Within DFT-PBEsol, a single Zr adatom at a close-packed step of Ta(110) is found to have a nearest-neighbor Ta distance at the step foot of 2.76 angstrom, a QTAIM charge at the foot of the step of 0.54 e and an absolute Hirshfeld spin moment at the foot of the step of 0.00 Bohr magnetons.